DFT results

Compound & Space group & System & Functional & Remark & Result \\
\hline
Ra2CaH2O2 & I4/mmm & - & HSE & - & net magnetic moment μ 0.00 Bohr magnetons per atom \\
B3ON2F & Pnma & - & DD-r²SCANH & - & computed electronic band gap 8.32 eV \\
palmierite-type Ba3V2O8 & - & - & a fit to the RPA's screening (on r²SCAN's bands) & - & inverse screening length 1.38 Å⁻¹ \\
TiRh6Be5 & Cmmm & - & r²SCAN & - & volume per atom 11.3 Å3/atom \\
TlReO4 & Pbcn & (031) surface & r²SCAN+rVV10 & perhaps lowered by a distortion & surface energy σ 0.27 J/m^2 \\
LiInHfZrS6 & C2 & - & HSE & - & computed lowest direct bandgap 2.18 eV \\
Zr3TiN4 & R-3m & - & r²SCAN & - & modulus of rigidity 164 GPa; Young's modulus of elasticity 408 GPa \\
B2 RhGa & Pm-3m & (210) surface & r²SCAN & - & surface energy σ 1.52 J/m^2 \\
Li4CoFe3O8 & Pmma & - & r²SCAN & - & largest site-resolved magnetic moment 3.88 Bohr magnetons; magnetization 0.00 T; energy by which FM order is favored over the best competing order -8 meV per magnetic atom \\
Ca2IrSi & R3m & - & r²SCAN+rVV10 & - & calculated density 4.54 g cm⁻³; energy relative to competing phases 61 meV/atom; crystal binding energy relative to isolated atoms 4.85 eV per atom; total DOS at the Fermi energy 0.75 per eV per atom \\
hawleyite (CdS) & - & - & r²SCAN & - & net magnetic moment μ 0.00 Bohr magnetons per atom \\
Y6In3O2 & I4/mmm & - & r²SCAN & - & modulus of rigidity 33 GPa; Young's modulus of elasticity 86 GPa \\
Zr10ON10 & P3 & - & r²SCAN & - & volume per atom 12.4 Å3/atom \\
BaZr4Tc3Bi & P4/nmm & - & GGA-PBEsol & - & volume per atom 22.7 Å3/atom \\
Li4TaN3 (0 0 1) surface & Ibca & - & r²SCAN & - & surface energy σ 1.24 J/m^2 \\
SrCa2MoO6 & P-1 & - & r²SCAN & - & calculated density 4.12 g cm⁻³; energy relative to competing phases 53 meV/atom; crystal binding energy relative to isolated atoms 5.75 eV per atom \\